Formula & Symmetry & Theory & Remark & Enthalpy of mixing ΔH_mix from the Ama2 end members HgZnSn2Sb4 and CdZnSn2Sb4 [meV atom⁻¹] \\
\hline
CdHgZn2Sn4Sb8 & C2 & SOGGA & doubtful: it includes the strain energy of another functional's geometry & 0.213 \\